DFT results

SrGeS<sub>2</sub> (space group Pm) | DFT-r2SCAN | electron effective mass 0.44 m_e
Ag<sub>2</sub>HgSiTe<sub>4</sub> (space group I-42m) | DFT-PBEsol | elastic constant C44 21.20 GPa | Poisson's ratio (Hill average) 0.363 | longitudinal speed of sound in a polycrystal 3.234 km/s | transverse speed of sound in a polycrystal 1.499 km/s | elastic Debye temperature 160.7 K